According to r2SCAN with spin–orbit coupling + a Boltzmann size-effect model, rocksalt HfN [#225] (single-crystalline, specularity parameter p = 0, average over crystal orientations) (remark: not checked against measurements; its bulk resistivity comes from a calculation that missed its lab check) has a film resistivity ρ at t = 5 nm, T = 295 K of 22.6 μΩ-cm, a film resistivity ρ at t = 10 nm, T = 295 K of 19.2 μΩ-cm, a film resistivity ρ at t = 20 nm, T = 295 K of 17.6 μΩ-cm and a film resistivity ρ at t = 50 nm, T = 295 K of 16.7 μΩ-cm.
According to B2GP-PLYP-D3(BJ)//ωB97X-D3(BJ), electron-impact ion-pair formation from gas-phase TaHCl$_{4}$ giving TaHCl$_{3}$⁺ and Cl⁻ (remark: not checked against measurements) has a thermochemical reaction threshold ΔE(0 K) of 7.80 eV.
According to optB88-vdW//r2SCAN+rVV10, the reaction MoO2(acac)2 → MoO(acac)2* + O* (MoO2(acac)2 = bis(acetylacetonato)dioxomolybdenum) at a full inhibitor layer of acetic acid (bound by AcOH → C2H3O* + O* + ½ H2; 3.9 per nm²) on clean molybdenum (110) surface (simulation cell cross-section 1.54 nm²) (remark: not checked against measurements) has an E$_{TS}$ relative to the separated reactants of -2.29 eV, an activation barrier relative to the adsorbed state of 0.46 eV and an increase in TS energy caused by the inhibitor, relative to the uninhibited surface, each at its best site of 3.37 eV.
At the RPBE//r2SCAN+rVV10 level, the reaction O-H* + SiMe3(NMe2) → O-SiMe3* + HNMe2 (first ligand exchange) on hydroxylated MgO(111) with 13.1 bridging OH per nm² (periodic surface cell, 0.91 nm²) (remark: not checked against measurements) shows an energy of adsorption before reaction, with negative values for bound states of 0.43 eV.
At the r2SCAN+rVV10//rev-vdW-DF2 level, CH$_{3}$C(CH$_{2}$)(CH$_{3}$)N adsorbed on the N termination of epsilon-TaN(10$\bar{1}$1) (remark: the same calculation in rev-vdW-DF2 missed its lab check) shows an E$_{f}$ [CH$_{4}$(g)/NH$_{3}$(g)/H$_{2}$(g) reference] of 1.26 eV.
At the r2SCAN-D4//ωB97X-D3(BJ) level, the gas-phase dissociative electron attachment e⁻ + TaHCl4 → TaHCl3 + Cl⁻ (remark: not checked against measurements) shows a thermochemical reaction threshold ΔE(0 K) of 0.55 eV.
At the rev-vdW-DF2 level, F substituting for one Ti atom at a depth of 1.3 Å in Al-terminated γ-TiAl(110) (indices with respect to the four-atom unit cell, F leaves the site during geometry optimization) (remark: metastable, as a structure with a displaced host atom lies lower) shows a F height above the topmost atoms of the clean surface of 0.31 Å, an off-centre displacement of the fluorine atom of 2.22 Å, a F–Al nearest-neighbour distance of 1.84 Å, a F–Ti nearest-neighbour distance of 2.08 Å, a net Bader charge of F of -0.91 e and a maximum relaxation distance of any host atom of 0.49 Å.
According to PBEsol on r2SCAN geometries, an Ag-for-Ru substitution in cubic Al1 Ru1 [#221] (remark: not checked against measurements) has a solution energy of Ag relative to bulk Ag and bulk Ru of 0.45 eV.
At the scalar-relativistic r2SCAN level, a free pair of neutral rubidium and technetium atoms (lowest electronic state found, unrestricted calculation) (remark: the basis may hold a barely bound electron too tightly) shows a ⟨S²⟩ at 0.35 Å of 2.00.
At the DD-RSH-CAM level, an Au-for-Si substitution in orthorhombic N2 O1 Si2 [#36] shows a d$_{NN}$(Au–Si) at q = -5 of 2.23 Å and an Au off-site displacement, q = -5 of 1.07 Å.
According to r2SCAN ΔSCF, an In atom (neighbours O at 2.06, 2.11, 2.27, 2.30 and 2.54 Å; H at 2.04 Å; nearest metal Ga at 3.21 Å; 1.82 Å from the defect) at an O vacancy holding one H (charge +1; as H on metal; the missing O was bonded to 2 In, 1 Ga and 1 Zn; nearest metals In at 1.8 Å, Zn at 2.2 Å, Ga at 2.2 Å, In at 2.5 Å and Zn at 3.4 Å) in amorphous multicomponent oxide with In, Ga and Zn cations in a mole ratio of 1:3:6 (remark: not checked against measurements; a learned potential made the glass; includes a lasting rearrangement of the glass; without the cell's charged background, about 0.2 eV higher per unit of positive charge) has a XPS chemical shift ΔE$_{b}$ of the In 3d level relative to its mean in the defect-free film of 0.38 eV.
According to r2SCAN+rVV10, the reaction Si-O + H2 → Si-H + H-O of one molecule with one Si-O bond in amorphous porous organosilicate (SiCOH) with a 2:3 molar ratio of methyl groups to silicon (Si$_{27}$C$_{18}$O$_{45}$H$_{54}$ structural model) (at one 1.64 Å bond selected for low transition-state and product energies, attacked Si coordinated by 3 O and 1 C, leaving O by 2 Si, Si–O–Si angle 128°) (remark: barely checked against measurements; the glass is a bond-switching model; probably about 0.2 eV too low, to judge by coupled cluster on molecules) has a ΔE‡ (relative to the separated gas molecule and glass) of 2.49 eV and an E$_{TS}$ − E(lowest state of the molecule beside the bond) of 2.42 eV.
At the DD-r2SCAN level, Ge on N's site in beta-Si3N4 [P63/m] (on the N site with 3 Si neighbours at a mean 1.73 Å, net spin 1 μB at charge +2 and 0 μB at charge +1) (remark: one charge is never the lowest (negative U)) shows a (+2/+1) double donor level above the valence band of 0.78 eV and a (+2/+1) double donor level below the conduction band of 6.17 eV.
According to ωB97M-V//r2SCAN+rVV10, the reaction Hf* + 4 F* + Al(CH3)3(g) → Hf vacancy + HfF3(CH3)(g) + AlF(CH3)2(g) at a top Hf atom (originally bonded to 6 F) on HfOF$_{2}$ (amorphous) (1.39 nm^2 surface supercell) (remark: r2SCAN+rVV10 missed its lab check on which materials etch; one site of one small amorphous model) has an energy of the overall reaction per atom removed of 3.15 eV.
At the r2SCAN+rVV10 level, an isolated slab with 2 metal-atom layers built from bulk P21/c Hf$_{0.5}$Zr$_{0.5}$O$_{2}$ in the (111) orientation (alternating Hf and Zr planes, 4 H$_{2}$O adsorbed per 49 Å² cell on each surface) (remark: not checked against measurements; sensitive to the arrangement of H) shows an average bond length in cation layer 1 from the surface with the higher vacuum level of 2.134 Å and an average bond length in cation layer 2 from the surface with the higher vacuum level of 2.134 Å.
According to r2SCAN+rVV10, the etch step (*O)SiF3 + HCl(g) → *OH + SiClF3(g) (HCl breaking the last Si-O back bond; once the site has reacted with 2 HF) on hydroxylated (101) surface of α-cristobalite SiO$_{2}$ with 4.9 single silanol groups nm⁻² (1.63 nm^2 surface supercell) (remark: not checked against measurements) has an energy of adsorption before the reaction step (negative if bound) of -0.49 eV, an energy change of reaction, separated reactants to products after desorption of 0.45 eV, an overall reaction energy at the most favorable site found, separated reactants to separated products of 0.36 eV, an energy of the adsorbed product state with respect to the separated reactants of 0.09 eV and an energy of the desorbed gaseous product relative to its adsorbed state of 0.36 eV.
According to RPBE, a Ti-for-W substitution in tetragonal Si2 W1 [#139] (remark: not checked against measurements) has a formation energy relative to the most stable Ti site in the extreme W-rich limit, where a native defect has zero formation energy of 2.24 eV, a formation energy relative to the most stable Ti site in the extreme Si-rich limit, where a native defect has zero formation energy of 0.00 eV and a defect formation energy relative to the lowest-energy Ti site, with chemical potentials halfway between their extremes of 0.00 eV.
According to ωB97M-V//ωB97X-D3(BJ), the gas-phase reaction e + ReI$_{5}$ → ReI$_{4}$ + I⁺ + 2e (remark: not checked against measurements; far from the other functionals; includes a large, rough spin-orbit shift) has a thermochemical reaction threshold ΔE(0 K) of 11.53 eV.
According to optB88-vdW//rev-vdW-DF2, O$_{2}$/Ir(111) with 1.9 acac nm⁻² preadsorbed (1.61 nm² cell, acac: acetylacetonate) (remark: the same calculation in rev-vdW-DF2 missed its lab check on clean surfaces; an adsorbed state may be short-lived) has an adsorption energy E$_{ads}$ (negative = bound) of -1.92 eV.
At the r²SCAN level, a Zn atom (bonded to 4 O; 3.51 Å from the defect) at an O vacancy holding one H (charge +1; as H on metal; the missing O was bonded to 3 Ga; nearest metals Ga at 1.7 Å, Ga at 2.0 Å, Ga at 2.2 Å, Ga at 3.5 Å and Ga at 3.5 Å) in amorphous multicomponent oxide with In, Ga and Zn cations in a mole ratio of 1:3:2 (remark: such values missed their lab check; a learned potential made the glass) shows a QCC C_Q for Zn-67 of 25.0 MHz and a quadrupolar asymmetry parameter η$_{Q}$ of 0.65.
At the r²SCAN level, wurtzite Al0.67Sc0.33N with Mg on 8.33% of the cation sites and Hf on 8.33% of the cation sites (stress-free, one quasi-random Al24Sc16Hf4Mg4N48 cell, uniform polarization reversal through the layered hexagonal structure) (remark: the same calculation in r2SCAN+rVV10 missed its lab check; real films switch at far lower fields) shows an ideal coercive field from the steepest point of the switching energy profile, forward of 6.3 MV/cm and an intrinsic coercive field from the maximum slope of the switching path, backward of 4.7 MV/cm.
At the transition-state theory on optB88-vdW//r2SCAN+rVV10 level, the reaction [C4H10O3P]* + HfCp(NMe2)3 → NMe2* + [C4H10O3P]Hf(C5H5)(NMe2)2* (HfCp(NMe2)3 = (cyclopentadienyl)tris(dimethylamido)hafnium) at a full inhibitor layer of butylphosphonic acid (bound by BuPO3H2 → PC4H10O3* + ½ H2; 5.4 per nm²) on bare Cu(111) (1.48 nm² cell, gas at 10 Pa) (remark: not checked against measurements; a higher saddle may lie on the way; a product has no bond to the surface, and might desorb; a surface atom is drawn up, over an unknown barrier; an inhibitor lifts off the surface, over an unknown barrier; from a constrained structure, not a true saddle; the product can fall back, so it assumes a further step that takes 1 s; the true top may be higher; with estimated vibrations) shows a log10 of the net rate per site in s⁻¹ at 150 °C, ignoring competing reactions of -12.6, a log10 of the net rate per site in s⁻¹ at 250 °C, ignoring competing reactions of -13.2 and a log10 of the net rate per site in s⁻¹ at 350 °C, ignoring competing reactions of -13.6.
According to rev-vdW-DF2, H/Mo$_{5}$Si$_{3}$(110) adlayer system with atomic H on the Si termination (cell cross-section 1.01 nm^2) has a work function for an areal density of 1.0 adsorbates per nm² of 4.91 eV, a mean Bader partial charge summed over each adsorbate, at 1.0 adsorbates per square nanometer of -0.38 e, a work function for an areal density of 4.0 adsorbates per nm² of 4.83 eV, a mean Bader partial charge summed over each adsorbate, at 4.0 adsorbates per square nanometer of -0.43 e, a work function for an areal density of 6.0 adsorbates per nm² of 4.82 eV and a mean Bader partial charge summed over each adsorbate, at 6.0 adsorbates per square nanometer of -0.49 e.
At the HSE06 on r2SCAN+rVV10 geometries level, 1L-MoSSe on 1L-WSe$_{2}$ (AbA/BaB, Se-Mo-S bottom to top) (stacking sequence read from the bottom up, capital letters denote anions, lattice-matched by strain) (remark: not checked against measurements) shows a theoretical band gap of 1.65 eV.